We ran ωB97M-V//ωB97X-D3(BJ) on the gas-phase dissociative ionization e⁻ + ZrCl2(NEtMe) → ZrCl(NEtMe) + Cl⁺ + 2 e⁻ (remark: not checked against measurements; a ground state's spin is unsure) and found that its thermochemical threshold at 0 K is 18.44 eV.
We ran ωB97M-V//ωB97X-D3(BJ) on the gas-phase dissociative ionization e⁻ + RhCp(CO)(SMe2) → Rh(CO)(SMe2) + Cp⁺ + 2 e⁻ (remark: not checked against measurements) and found that its thermochemical threshold at 0 K is 11.56 eV.